Calculations on holes in ScAlF6 (Fm-3m) with r2SCAN+SOC yield a Seebeck coefficient at 300 K (doping 1e+18 per cm³) of 817 μV/K, a Seebeck coefficient at 300 K (doping 1e+19 per cm³) of 618 μV/K, a Seebeck coefficient at 300 K (doping 1e+20 per cm³) of 420 μV/K and a Seebeck coefficient at 300 K (doping 1e+21 per cm³) of 223 μV/K.
With HSE06+SOC, we obtain for electrons in α-Sn (Fd-3m) a Seebeck coefficient at 300 K (doping 1e+18 per cm³) of -176 μV/K, a Seebeck coefficient at 300 K (doping 1e+19 per cm³) of -192 μV/K and a Seebeck coefficient at 300 K (doping 1e+20 per cm³) of -70 μV/K.
Calculations on electrons in BeGeAsP (I212121) with HSE06+SOC yield a Seebeck coefficient at 300 K (doping 1e+18 per cm³) of -435 μV/K, a Seebeck coefficient at 300 K (doping 1e+19 per cm³) of -246 μV/K, a Seebeck coefficient at 300 K (doping 1e+20 per cm³) of -98 μV/K and a Seebeck coefficient at 300 K (doping 1e+21 per cm³) of -36 μV/K.
With HSE06+SOC, we obtain for n-type carriers in scheelite-type HfGeO4 a Seebeck coefficient at 300 K (doping 1e+18 per cm³) of -604 μV/K, a Seebeck coefficient at 300 K (doping 1e+19 per cm³) of -406 μV/K, a Seebeck coefficient at 300 K (doping 1e+20 per cm³) of -216 μV/K and a Seebeck coefficient at 300 K (doping 1e+21 per cm³) of -74 μV/K.